Simulation summary

polar orthorhombic (Pca21) ZrO2 with Ca on 3.12% of the cation sites and compensating vacancies on 1.56% of the O sites, (111) film at 0% biaxial strain, one quasi-random Zr31CaO63 cell, uniform polarization reversal with oxygen crossing the cation planes, through Pbcm
functional: PBEsol
remark: not checked against measurements
switching barrier: 136.7 meV per formula unit
energy of the reversed state relative to the start, with the dopants left in place: -0.1 meV per formula unit
spontaneous polarization (half the charge switched along c): 65.2 μC/cm²

near-interface Sn_Ga plus H in an a-HfO$_{2}$/a-InGaZnO$_{4}$ stack, 6.2 Å from interface 1 on the amorphous InGaZnO$_{4}$ side
functional: HSE06
remark: one site in one model; not checked against measurements
passivation reaction energy (negative if exothermic) exchanging atoms with H2 molecules (Fermi level at mid-gap of amorphous InGaZnO4): -1.61 eV

an isolated pair of neutral Mn and Sb atoms, lowest electronic state found, spin-unrestricted
functional: scalar-relativistic LDA
remark: unlike r2SCAN's
net number of unpaired spins (1.6 Å apart): 2
net number of unpaired spins (1.8 Å apart): 2

the gas-phase reaction SeMe(OSiMe3) → SeMe + OSiMe3
functional: a collision-limit estimate on CCSD(T)//PBE0-D3(BJ)
remark: not checked against measurements
log10 of an upper bound on the high-pressure rate constant in s⁻¹ (200 °C): -12.0
log10 of an upper bound on the high-pressure rate constant in s⁻¹ (300 °C): -6.6
log10 of an upper bound on the high-pressure rate constant in s⁻¹ (400 °C): -2.9